| crystal | case | method | remark | log10 θeq of the intact molecule at 250 °C, neglecting reactions |
|---|---|---|---|---|
| a-HfO2 with a surface OH coverage of 6.7 per nm² | HfCl4 adsorbed on a full inhibitor layer of trichloro(propyl)silane (bound by Si(nPr)Cl3 + H* → SiC3H7Cl2* + HCl; 2.5 per nm²), less one molecule per cell,, 1.19 nm² slab cell, gas phase at 10 Pa | transition-state theory on rev-vdW-DF2//r2SCAN+rVV10 | not checked against measurements; one patch of a glass that a learned potential made; with estimated vibrations | -0.3 |